formula; system; functional; remark; newly formed O–Cl bond distance in the product state [Å]
OH-terminated amorphous SiO2 (4.1 OH nm⁻²); "etch step (*O)SiF3 + Cl2(g) → *OCl + SiClF3(g) (Cl2 breaking the last Si-O back bond; once the site has reacted with 1 HF), at the Si atom initially coordinated to three F at 1.56, 1.57 and 1.58 Å and one O at 1.59 Å, breaking the 1.59 Å bond, 1.45 nm² supercell"; r2SCAN+rVV10; "one patch of a glass that a learned potential made; one site of one small amorphous model; the surface is metastable, as it has a lower form"; 1.70